Simulation summary

Ba3(VO)2(PO4)4 (P-1) (T = 300 K) was studied in DFT (r2SCAN), where its 3rd-order/2nd-order force ratio in percent for thermal displacements with classical statistics equals 14, its percentage share of four-phonon interactions in the scattering of heat-conducting phonons equals 17 and its percentage contribution of tunneling to thermal conductivity equals 33.
Within r2SCAN+U, Ba4NdMn3O12 (R-3m) (T = 300 K) is found to have a 3rd-order/2nd-order force ratio in percent for thermal displacements with classical statistics of 16, a percentage share of four-phonon interactions in the scattering of heat-conducting phonons of 21 and a percentage contribution of tunneling to thermal conductivity of 32.
Within DFT (r2SCAN), ZnSiP (C2/m) (T = 600 K) is found to have a 3rd-order/2nd-order force ratio in percent for thermal displacements with classical statistics of 24, a percentage share of four-phonon interactions in the scattering of heat-conducting phonons of 30 and a percentage contribution of tunneling to thermal conductivity of 3.
InCr2VO6 (R3) (T = 300 K) was studied in r2SCAN+U, where its 3rd-order/2nd-order force ratio in percent for thermal displacements with classical statistics equals 15, its percentage share of four-phonon interactions in the scattering of heat-conducting phonons equals 2 and its percentage contribution of tunneling to thermal conductivity equals 2.